| Crystal | System | Functional | Remark | Result |
|---|---|---|---|---|
| F on N's site with added H near the interface of Al2O3 on GaN(0001) | 0.4 Å into the GaN from interface 1, the Ga face, (0001), of GaN against Al2O3 | r2SCAN meta-GGA | one site in one model; not checked against measurements | detachment energy of hydrogen as a free atom, with the charge state staying at +2 1.33 eV; detachment energy of hydrogen as a free atom, with the charge state staying at +1 2.97 eV; energy gain upon attaching an isolated hydrogen atom with the electron chemical potential at the VBM of GaN 3.02 eV; binding energy with respect to free atomic hydrogen for a mid-gap Fermi level in GaN (positive means favourable) 2.17 eV |
| an O dangling bond (backed by one Al) with added H near the interface of amorphous Al2O3 on monolayer WSe2 | 1.0 Å into the amorphous Al2O3 from interface 2 | HSE06+D3(BJ) | one site in one model; a nearby site is lower; a lower state of another sort isn't counted; includes a wider rearrangement of the stack; the defect moves or rebonds away from this site; a lower structure may be missing; not checked against measurements | E_b relative to an isolated H atom (positive if bound), E_F at the valence-band maximum of monolayer WSe2 4.86 eV; E_bind (free H atom reference, >0 = bound), E_F at midgap of single-layer WSe2 3.98 eV; ΔE_b (positive if bound) vs. a free H atom, E_F = E_c of monolayer WSe2 3.11 eV |
| N_O-H complex near the a-Al2O3/a-InGaZnO4 interface | 6.5 Å into the amorphous InGaZnO4 from interface 1 | HISS | one site in one model; includes a wider rearrangement of the stack; the passivant doesn't stay bonded at the defect; not checked against measurements | detachment energy of hydrogen as a free atom, with the charge state staying at +3 3.00 eV; detachment energy of hydrogen as a free atom, with the charge state staying at +2 2.46 eV |
| V_Si–H complex near the interface of Si3N4 on Si(001) | 3.8 Å into the Si from interface 1 | HISS | one site in one model; the passivant doesn't stay bonded at the defect; includes a wider rearrangement of the stack; not checked against measurements | detachment energy of hydrogen as a free atom, with the charge state staying at +1 3.18 eV |
| near-interface C_O with added H in a-SiO2/a-InGaZnO4 (model 2) | 1.9 Å into the amorphous InGaZnO4 from interface 1 | r2SCAN meta-GGA | one site in one model; includes a wider rearrangement of the stack; an unsure charge correction; the passivant doesn't stay bonded at the defect; its depth differs with its charge; not checked against measurements | energy gain on capture of a free H atom (positive if bound), Fermi level at the a-InGaZnO4 valence band maximum 4.57 eV; detachment energy of hydrogen as a free atom when the Fermi level lies at midgap of amorphous InGaZnO4 3.81 eV; hydrogen binding energy (positive when bound, relative to the free atom) for E_F at the bottom of the conduction band of amorphous InGaZnO4 3.06 eV |
| two-Si-coordinated N dangling bond with extra H near the interface of Si3N4 and the polar faces of Al0.25Ga0.75N | 2.6 Å into the amorphous Si3N4 from interface 2, the N face, (000-1), of Al0.25Ga0.75N against Si3N4 | r2SCAN meta-GGA | one site in one model; a lower structure may be missing; not checked against measurements | binding energy with respect to free atomic hydrogen for a mid-gap Fermi level in Al0.25Ga0.75N (positive means favourable) 4.10 eV; BE w.r.t. free H atom (positive = bound, E_F at Al0.25Ga0.75N CB edge) 2.95 eV |
| C_O-H complex near the a-HfO2/a-InGaZnO4 interface | 3.1 Å into the amorphous InGaZnO4 from interface 1 | HSE06 hybrid DFT | one site in one model; includes a wider rearrangement of the stack; the passivant doesn't stay bonded at the defect; not checked against measurements | detachment energy of hydrogen as a free atom, with the charge state staying at -1 4.28 eV |
| As on Ga's site with added H near the interface of Al2O3 on cation-terminated In0.5Ga0.5As(001) | 0.6 Å into the In0.5Ga0.5As from interface 1, the upper cation-terminated (001) face of In0.5Ga0.5As against Al2O3 | r2SCAN meta-GGA | one site in one model; not checked against measurements | detachment energy of hydrogen as a free atom, with the charge state staying at -1 2.63 eV |
| F on N's site with added H near the interface of Si3N4 on the polar faces of GaN | 1.2 Å into the GaN from interface 1, the Ga face, (0001), of GaN against Si3N4 | r2SCAN meta-GGA | one site in one model; not checked against measurements | detachment energy of hydrogen as a free atom, with the charge state staying at +1 2.78 eV; BE w.r.t. free H atom (positive = bound, E_F at GaN CB edge) 2.16 eV |
| an N vacancy with added H near the interface of Al2SiO5 on GaN(0001) | 1.5 Å into the GaN from interface 1, the Ga face, (0001), of GaN against Al2SiO5 | HISS | one site in one model; the passivant doesn't stay bonded at the defect; not checked against measurements | detachment energy of hydrogen as a free atom, with the charge state staying at 0 2.92 eV; BE w.r.t. free H atom (positive = bound, E_F at GaN CB edge) 2.12 eV |
| N_O-H complex near the a-HfO2/a-In2O3 interface | 5.5 Å into the amorphous In2O3 from interface 1 | HISS | one site in one model; includes a wider rearrangement of the stack; an unsure charge correction; the passivant doesn't stay bonded at the defect; a nearby site is lower; a lower state of another sort isn't counted; not checked against measurements | detachment energy of hydrogen as a free atom, with the charge state staying at +5 2.25 eV |
| V_O with added H near the a-HfO2/a-SiO2 interface | 2.7 Å into the amorphous HfO2 from interface 1 | r2SCAN meta-GGA | one site in one model; includes a wider rearrangement of the stack; a lower structure may be missing; not checked against measurements | detachment energy of hydrogen as a free atom when the Fermi level lies at midgap of amorphous HfO2 2.56 eV |